First-principles data

r2SCAN predicts that a neutral missing Te atom (v_Te) in BaIn2Te4 [I422, tetragonal] (28-atom cell, chemical potentials of the pure elements) has a defect formation enthalpy ΔH_f of 1.99 eV.